Calculated properties

transition-state theory on rev-vdW-DF2//r2SCAN+rVV10 run on (101) surface of α-cristobalite SiO₂ with 4.9 Si–H bonds per nm², reaction HfCl4 → HfCl3* + Cl* (opening one of the surface's Si-O bonds), A = 1.63 nm², P = 10 Pa (remark: this method missed its lab check on sticking probabilities; with estimated vibrations) finished: base-10 logarithm of the unimolecular rate constant from the adsorbed state in s⁻¹ at 250 °C = -3.0
transition-state theory on rev-vdW-DF2//r2SCAN+rVV10 run on a-Si₃N₄ with 4.3 NH₂/nm² and 4.3 NH/nm², reaction [C2H2N3]* + Ru(EtCp)2 → EtCp* + [C2H2N3]Ru(EtCp) (Ru(EtCp)2 = bis(ethylcyclopentadienyl)ruthenium) at a full inhibitor layer of 1,2,4-triazole (bound by triazole + NH2* → C2H2N3* + NH3; 3.4 per nm²), A = 1.16 nm², P = 10 Pa (remark: not checked against measurements; from a constrained structure, not a true saddle; its edge-sharing tetrahedra may be unusually reactive; one patch of a glass that a learned potential made; the slab has a lower form; with estimated vibrations) finished: base-10 logarithm of the unimolecular rate constant from the adsorbed state in s⁻¹ at 250 °C = -33.1